According to PET-MAD-S 1.6 (machine-learned potential), MgZnSeTe in R3m has a minimum optical phonon frequency ω<sub>min</sub> at the Γ point (imaginary modes negative) of 48.53 cm^-1.

At the HSE level, La6PAs5 in C2/m (remark: doubtful: the gap is so narrow that the bands may be crossed or inverted) shows a theoretical min. direct gap of 0.521 eV.

According to HSE, rubidium copper silver phosphide (Rb<sub>4</sub>CuAgP<sub>2</sub>) in C2/m (C2/m configuration, 33% heteroatomic pairs) has an E<sub>f</sub> of -0.33 eV per atom.

At the BLYP level, the Ta-Co-Al compound TaCo<sub>2</sub>Al in Fm-3m ((001) plane strained biaxially by +0.5%) (remark: doubtful: the smearing may have much effect on the result) shows a total magnetic moment per atom of 0.50 μB per atom. When unstrained TaCo2Al (L2_1, Fm-3m) is measured, the saturation moment per atom is 0.375 μB.

At the TASK level, C<sub>10</sub>H<sub>4</sub>F<sub>3</sub>NO<sub>2</sub>S in P2<sub>1</sub>/c (under 4 GPa pressure) shows a theoretical energy gap of 3.19 eV.

At the HSE level, YAuOS in Cmme (+2% biaxial strain in the (001) plane) shows an a-axis length of 5.686 Å, a b-axis lattice constant of 5.717 Å, a c-axis lattice parameter of 8.857 Å, a crystallographic density D<sub>x</sub> of 7.704 g/cm^3, an average nearest-neighbor distance of 2.319 Å and a shortest Y–neighbor distance in the first coordination shell of 2.267 Å.

At the GGA-PBEsol level, CsRbBrI in P4/mmm (-2% uniaxial strain parallel to [100]) shows a minimum optical phonon frequency ω<sub>min</sub> at the Γ point (imaginary modes negative) of 23.04 cm^-1, a relative permittivity ε<sub>r</sub> (electronic contribution, averaged over directions) of 2.748 and a direction-averaged n(0) of 1.658.

At the r²SCAN level, Sr2MnReO6 in Fm-3m (remark: doubtful) shows an E<sub>f</sub> of -2.49 eV per atom.

At the GGA-PBEsol level, GaAlPAs in Pmm2 ((001) plane strained biaxially by -2%) shows an atomic volume of 21.0 Å^3/atom.

At the HSE level, ordered Mg<sub>0.5</sub>Cd<sub>0.5</sub>O in P4/mmm shows a theoretical energy gap of 1.86 eV.

According to HSE, Mn4N in Pm-3m (-1.5% biaxial strain in the (110) plane) has a mean density of states in a window of roughly ±0.2 eV centred on E<sub>F</sub> of 0.476 states/eV per atom, a spin polarisation near the Fermi level of 18.36 % and a maximum site-projected spin moment of 3.847 μ_B. In experiments on unstrained Mn4N (ε, Pm-3m), the ordered moment is 3.85 μB (for Mn, 77 K, Mn I site, neutron diffraction).

According to r²SCAN, titanium zinc nitride (Ti<sub>2</sub>ZnN) in P6<sub>3</sub>/mmc ((0001) plane strained biaxially by -1%) has an ε<sub>⊥</sub> (normal to the (0001) plane) of 0.710 %.

At the GGA-PBEsol level, scandium copper oxide (ScCu<sub>7</sub>O<sub>12</sub>) in Im-3 shows an atomic volume of 9.3 Å^3/atom.

At the GLLB-SC level, α-rhombohedral B (under biaxial strain of +2.4% in the (11-20) plane, other dimensions fixed) shows a hole effective mass m<sub>h</sub>* harmonically averaged over directions of 0.290 mₑ. Measurements on unstrained B (β-rhombohedral, R-3m) find a hole mass of 1.8 m_e.

According to MACE-MPA-0 (machine-learned potential), In<sub>4</sub>BiAs<sub>2</sub>Sb in C222 (ordered C222 structure) has a B<sub>0</sub> of 43 GPa.

At the HSE level, Hg<sub>5</sub>ZnS<sub>3</sub>Se<sub>3</sub> in P3m1 (remark: doubtful: it includes the strain energy of another functional's geometry) shows an E<sub>f</sub> of -0.34 eV per atom.

At the GGA-PBEsol level, Ga<sub>2</sub>SSe<sub>2</sub> in C2/m (remark: doubtful: the gap is so narrow that the bands may be crossed or inverted) shows a theoretical energy gap of 0.10 eV.

At the SevenNet-l3i5 (machine-learned potential) level, Au3Cu4In2 in C2/m shows an atomic volume of 16.2 Å^3/atom.

At the GGA-PBEsol level, the Fe-Pt compound Fe<sub>4</sub>Pt in I4/m (120-degree spiral spin configuration) shows a maximum site-projected spin moment of 2.232 μ_B and a ΔE vs. the FM-start solution of 263.7 meV per Fe atom.

At the PET-MAD-S 1.6+D3(BJ) (machine-learned potential) level, lithium oxide (Li<sub>2</sub>O) in Pnma (+1.5% uniaxial strain parallel to [001]) shows a total energy per atom referenced to zero strain of 0.813 meV atom⁻¹ and an axial stress under uniaxial loading (tensile positive) of 2.332 GPa.

According to r2SCAN+rVV10, Hf<sub>4</sub>MoSe<sub>8</sub>Te<sub>2</sub> in P3m1 has an atomic volume of 25.2 Å^3/atom.

According to HSE, SrAg2GeS2Se2 in P21212 has a crystallographic density D<sub>x</sub> of 5.049 g/cm^3, an average nearest-neighbor distance of 2.442 Å, an a-axis length of 6.923 Å, a b-axis lattice constant of 7.216 Å and a c-axis lattice parameter of 7.874 Å.

At the GGA-PBEsol level, lithium silver tin nitride (LiAgSnN<sub>2</sub>) in P-4m2 shows a crystallographic density D<sub>x</sub> of 6.310 g/cm^3, an average nearest-neighbor distance of 2.158 Å, an a-axis length of 3.693 Å, a c-axis lattice parameter of 5.046 Å and a mean Sn-site bond distance (CN = 4) of 2.098 Å.

At the r²SCAN level, magnesium cadmium beryllium telluride (MgCdBe<sub>2</sub>Te<sub>4</sub>) in P3m1 shows an E<sub>f</sub> of -0.55 eV per atom.